| Crystal | Symmetry | Case | Functional | Remark | Result |
|---|---|---|---|---|---|
| monoclinic HfO2 | P21/c | Sc on Hf's site next to a vacancy of O, on the O site with 3 Hf neighbours at a mean 2.08 Å, net spin 1 μB at charge +2 and 0 μB at charge +1 | HISS | from an extrapolated curve; such values missed their lab check | relaxation energy (charge +2, from the geometry of charge +1) 1.43 eV; Huang Rhys factor (charge +2, from the geometry of charge +1) 42 |
| wurtzite AlN | - | interstitial Al (Al<sub>i</sub>), μ<sub>tot</sub>(q = 0) = 1 μB, μ<sub>tot</sub>(q = -1) = 0 μB, q = 0 in a metastable atomic configuration | HISS | such values missed their lab check | relaxation energy (charge 0, from the geometry of charge -1) 1.17 eV; Huang Rhys factor (charge 0, from the geometry of charge -1) 35; effective phonon energy (charge 0, along the 0/-1 configuration coordinate) 29 meV; relaxation energy (charge -1, from the geometry of charge 0) 0.97 eV; Huang Rhys factor (charge -1, from the geometry of charge 0) 29; effective phonon energy (charge -1, along the 0/-1 configuration coordinate) 29 meV |
| monoclinic ZrO<sub>2</sub> | - | F substitutional on O (FO), 3-fold Zr-coordinated O site, mean distance 2.09 Å, total magnetic moment 0 μB for q = +1 and 1 μB for q = 0 | DD-r2SCAN | from an extrapolated curve; such values missed their lab check | relaxation energy (charge 0, from the geometry of charge +1) 0.68 eV; Huang Rhys factor (charge 0, from the geometry of charge +1) 14 |
| monoclinic InGaZnO<sub>4</sub> | P2/m | pair made of interstitial O and interstitial O (O<sub>i</sub>–O<sub>i</sub>), cation-ordered structure, total magnetic moment 0 μB for q = +2 and 1 μB for q = +1, metastable configuration at q = +2 | HISS | a lower electronic state was found; one charge is never the lowest (negative U); the pair isn't bound at some charges; such values missed their lab check | relaxation energy (charge +2, from the geometry of charge +1) 1.86 eV |
| 4H-SiC | P63mc | Ge on Si's site next to Si on C's site, on the hexagonal site of Si and the quasi-cubic site of C, net spin 1 μB at charge +1 and 0 μB at charge 0 | HISS | the same atoms are lower as another defect; such values missed their lab check | relaxation energy (charge +1, from the geometry of charge 0) 0.37 eV; Huang Rhys factor (charge +1, from the geometry of charge 0) 5.4; effective phonon energy (charge +1, along the +1/0 configuration coordinate) 60 meV; relaxation energy (charge 0, from the geometry of charge +1) 0.44 eV; Huang Rhys factor (charge 0, from the geometry of charge +1) 5.8; effective phonon energy (charge 0, along the +1/0 configuration coordinate) 69 meV |
| sapphire (Al<sub>2</sub>O<sub>3</sub>) | - | pair made of a N substitutional on O and an O-site vacancy (NO–VO), total spin moment of 0 μB in the +1 charge state and 1 μB in the 0 charge state | HSE06 | such values missed their lab check | relaxation energy (charge +1, from the geometry of charge 0) 1.50 eV; Huang Rhys factor (charge +1, from the geometry of charge 0) 25; effective phonon energy (charge +1, along the +1/0 configuration coordinate) 52 meV; relaxation energy (charge 0, from the geometry of charge +1) 1.52 eV; Huang Rhys factor (charge 0, from the geometry of charge +1) 25; effective phonon energy (charge 0, along the +1/0 configuration coordinate) 52 meV |
| antiferrodistortive SrTiO<sub>3</sub> | - | vanadium substitutional on Ti, total spin moment of 0 μB in the +1 charge state and 1 μB in the 0 charge state | HSE06 | depends on the cell's size; may include a distortion of the host itself; such values missed their lab check | relaxation energy (charge +1, from the geometry of charge 0) 1.14 eV; Huang Rhys factor (charge +1, from the geometry of charge 0) 23; effective phonon energy (charge +1, along the +1/0 configuration coordinate) 43 meV; relaxation energy (charge 0, from the geometry of charge +1) 1.18 eV; Huang Rhys factor (charge 0, from the geometry of charge +1) 27; effective phonon energy (charge 0, along the +1/0 configuration coordinate) 37 meV |
| hexagonal La<sub>2</sub>O<sub>3</sub> | - | Ge substitutional on La (GeLa), μ<sub>tot</sub>(q = 0) = 1 μB, μ<sub>tot</sub>(q = -1) = 0 μB, q = 0 in a metastable atomic configuration | r2SCAN | one charge is never the lowest (negative U); such values missed their lab check | relaxation energy (charge 0, from the geometry of charge -1) 1.10 eV; Huang Rhys factor (charge 0, from the geometry of charge -1) 30; effective phonon energy (charge 0, along the 0/-1 configuration coordinate) 32 meV; relaxation energy (charge -1, from the geometry of charge 0) 1.22 eV; Huang Rhys factor (charge -1, from the geometry of charge 0) 34; effective phonon energy (charge -1, along the 0/-1 configuration coordinate) 31 meV |
| β-Ga<sub>2</sub>O<sub>3</sub> | - | Mo substitutional on Ga (MoGa), 6-fold O-coordinated Ga site, mean distance 2.00 Å, total magnetic moment 1 μB for q = +2 and 2 μB for q = +1 | DD-r2SCAN | such values missed their lab check | relaxation energy (charge +2, from the geometry of charge +1) 1.05 eV; Huang Rhys factor (charge +2, from the geometry of charge +1) 21; effective phonon energy (charge +2, along the +2/+1 configuration coordinate) 44 meV; relaxation energy (charge +1, from the geometry of charge +2) 1.09 eV; Huang Rhys factor (charge +1, from the geometry of charge +2) 22; effective phonon energy (charge +1, along the +2/+1 configuration coordinate) 44 meV |
| rutile GeO<sub>2</sub> | P4<sub>2</sub>/mnm | Sc substitutional on Ge (ScGe), total spin moment of 1 μB in the 0 charge state and 0 μB in the -1 charge state | HSE06 | from an extrapolated curve; such values missed their lab check | relaxation energy (charge 0, from the geometry of charge -1) 0.89 eV; Huang Rhys factor (charge 0, from the geometry of charge -1) 19 |
| diamond-cubic Ge | Fd-3m | pair made of As on a lattice site and C on a lattice site (AsGe–CGe), total spin moment of 0 μB in the +1 charge state and 1 μB in the 0 charge state | DD-r2SCAN | a lower electronic state was found; the pair isn't bound at some charges; from an extrapolated curve; such values missed their lab check | relaxation energy (charge 0, from the geometry of charge +1) 0.42 eV |
| diamond cubic Si | - | pair made of In on a lattice site and In on a lattice site (InSi–InSi), total spin moment of 0 μB in the 0 charge state and 1 μB in the -1 charge state | DD-r2SCAN | such values missed their lab check | relaxation energy (charge 0, from the geometry of charge -1) 0.16 eV; Huang Rhys factor (charge 0, from the geometry of charge -1) 9.2; effective phonon energy (charge 0, along the 0/-1 configuration coordinate) 17 meV; relaxation energy (charge -1, from the geometry of charge 0) 0.19 eV; Huang Rhys factor (charge -1, from the geometry of charge 0) 8.9; effective phonon energy (charge -1, along the 0/-1 configuration coordinate) 21 meV |
| α-quartz SiO<sub>2</sub> | - | pair made of a B substitutional on Si and the Cu interstitial (B<sub>Si</sub>–Cu<sub>i</sub>), μ<sub>tot</sub>(q = -1) = 1 μB, μ<sub>tot</sub>(q = -2) = 0 μB, q = -1 in a metastable atomic configuration | HISS | it has rearranged away from the named sites; one charge is never the lowest (negative U); such values missed their lab check | relaxation energy (charge -1, from the geometry of charge -2) 1.19 eV; Huang Rhys factor (charge -1, from the geometry of charge -2) 44; effective phonon energy (charge -1, along the -1/-2 configuration coordinate) 21 meV; relaxation energy (charge -2, from the geometry of charge -1) 1.19 eV; Huang Rhys factor (charge -2, from the geometry of charge -1) 43; effective phonon energy (charge -2, along the -1/-2 configuration coordinate) 21 meV |
| HfZrO<sub>4</sub> | Pc | N interstitial (N<sub>i</sub>), total spin moment of 0 μB in the -1 charge state and 1 μB in the -2 charge state | DD-r2SCAN | one charge is never the lowest (negative U); such values missed their lab check | relaxation energy (charge -1, from the geometry of charge -2) 3.06 eV; Huang Rhys factor (charge -1, from the geometry of charge -2) 48; effective phonon energy (charge -1, along the -1/-2 configuration coordinate) 62 meV; effective phonon energy (charge -2, along the -1/-2 configuration coordinate) 45 meV |
| zincblende GaP | F-43m | antisite Ga on the P sublattice (GaP), total spin moment of 1 μB in the -1 charge state and 0 μB in the -2 charge state | HSE06 | such values missed their lab check | relaxation energy (charge -1, from the geometry of charge -2) 0.26 eV; Huang Rhys factor (charge -1, from the geometry of charge -2) 12; effective phonon energy (charge -1, along the -1/-2 configuration coordinate) 20 meV; relaxation energy (charge -2, from the geometry of charge -1) 0.30 eV; Huang Rhys factor (charge -2, from the geometry of charge -1) 12; effective phonon energy (charge -2, along the -1/-2 configuration coordinate) 23 meV |
| zincite (ZnO) | - | Os substitutional on Zn (OsZn), total spin moment of 1 μB in the +3 charge state and 0 μB in the +2 charge state | HSE06 | such values missed their lab check | relaxation energy (charge +3, from the geometry of charge +2) 0.83 eV; Huang Rhys factor (charge +3, from the geometry of charge +2) 23; effective phonon energy (charge +3, along the +3/+2 configuration coordinate) 31 meV; relaxation energy (charge +2, from the geometry of charge +3) 0.88 eV; Huang Rhys factor (charge +2, from the geometry of charge +3) 24; effective phonon energy (charge +2, along the +3/+2 configuration coordinate) 32 meV |